Computed values

Hf₅Fe₄Cu (P4/mmm, no. 123) by PET-OMat-S (machine-learned potential) → shear modulus (Hill average) 68.36 GPa, Young's modulus (Hill average) 178.3 GPa, elastic constant C11 272.6 GPa, elastic constant C12 89.66 GPa, elastic constant C13 99.18 GPa, elastic constant C33 245.3 GPa
ZrNi₃Ge₂ (P6₃/mmc, no. 194) by MACE-MPA-0 (machine-learned potential) → shear modulus (Hill average) 61.53 GPa, Young's modulus (Hill average) 164.2 GPa, elastic constant C11 290.2 GPa, elastic constant C12 149.1 GPa, elastic constant C13 119.3 GPa, elastic constant C33 183.6 GPa
In₄Al₃P₅Sb₂ (Cm, no. 8) by PET-OMat-S (machine-learned potential) → shear modulus (Hill average) 30.80 GPa, Young's modulus (Hill average) 78.36 GPa, Poisson's ratio (Hill average) 0.272, Vickers hardness (empirical estimate) 4.651 GPa
Na₂Li₂SrP₂ (R3̄m, no. 166) by DFT-PBEsol → shear modulus (Hill average) 29.58 GPa, Young's modulus (Hill average) 70.12 GPa, elastic constant C11 87.71 GPa, elastic constant C12 18.14 GPa, elastic constant C13 17.58 GPa
Si₃Ge₂Sn (Cm, no. 8) by PET-OMat-S (machine-learned potential) → shear modulus (Hill average) 43.12 GPa, Young's modulus (Hill average) 105.9 GPa, Poisson's ratio (Hill average) 0.228, Vickers hardness (empirical estimate) 6.511 GPa, longitudinal speed of sound in a polycrystal 5.487 km/s, transverse speed of sound in a polycrystal 3.256 km/s
Fe₂Hf₃Si₄ (C2/m, no. 12) by MACE-MPA-0 (machine-learned potential) → shear modulus (Hill average) 94.56 GPa, Young's modulus (Hill average) 237.5 GPa, Poisson's ratio (Hill average) 0.256, longitudinal speed of sound in a polycrystal 5.541 km/s, transverse speed of sound in a polycrystal 3.174 km/s, elastic Debye temperature 426.4 K
CdZn₃S₃Se (Cm, no. 8) by Stillinger-Weber (force field) → shear modulus (Hill average) 35.91 GPa, Young's modulus (Hill average) 93.82 GPa, Poisson's ratio (Hill average) 0.306, longitudinal speed of sound in a polycrystal 5.290 km/s, transverse speed of sound in a polycrystal 2.794 km/s, elastic Debye temperature 332.8 K
AlVO₄ (Cmcm, no. 63) by PET-OMat-S (machine-learned potential) → shear modulus (Hill average) 79.23 GPa, Young's modulus (Hill average) 190.0 GPa, Poisson's ratio (Hill average) 0.199, longitudinal speed of sound in a polycrystal 7.773 km/s, transverse speed of sound in a polycrystal 4.766 km/s, elastic Debye temperature 698.8 K